Calculated properties

Calculations on Ag substituting for Ta (site 1 of 2) in 4Hc-TaSe2 [P63mc] (1 in 12) with HSE12 yield a DOS within ~0.4 eV of EF of 0.495 states/eV per atom.
With r²SCAN, we obtain for Ti substituting for In in AuIn2 [Fm-3m] (25% Ti) a DOS within ~0.4 eV of EF of 0.470 states/eV per atom.